Computed values

With r²SCAN+U, we obtain for ScCrF₅ (scandium chromium fluoride) [P2₁/c, monoclinic] a VBM offset between the two spin channels of 4.10 eV and a width of the fully spin-polarized energy window above the CBM of 0.40 eV.